Computed values

BeCdSe₂ (P-4m2, no. 115) | PBEsol (remark: doubtful: the cell and its end members may not have kept one structure) | enthalpy of mixing ΔH_mix from the F-43m end members BeSe and CdSe 69.92 meV per atom